Calculated properties

monoclinic MgBi₂SnO₆ (Cm), P = 7.5 GPa
functional: hybrid DFT (HSE06)
remark: doubtful: the step to a band edge, which was taken from another method's bands, may not hold here
calculated direct gap Eg,dir: 4.237 eV

AlB3N4 (P-6m2)
functional: DFT (LDA)
calculated direct gap Eg,dir: 2.349 eV